First-principles data

Formula & Symmetry & Theory & Result \\
\hline
trigonal Ti2MnCo3 & P-3m1 & r2SCAN meta-GGA & net spin moment 0.99 μB per atom \\
orthorhombic LaCo2Zn & Pmma & r2SCAN meta-GGA & DOS at the Fermi level 0.44 per eV per atom \\